Task: estimate the r²SCAN+D3(BJ)-ATM result for substitutional chlorine on the selenium site (Cl_Se) (site 4 of 6) in Pt5Se6Te4 (P3m1) (1 out of 18).
Answer: density of states within about 0.4 eV of the Fermi energy 0.309 states/eV per atom

Q: What does TM give for substitutional zinc on the indium site (Zn_In) in AlInPt2Mg4 (P-6m2) (1 out of 4) (remark: doubtful)?
A: The density of states within about 0.4 eV of the Fermi energy is 0.325 states/eV per atom.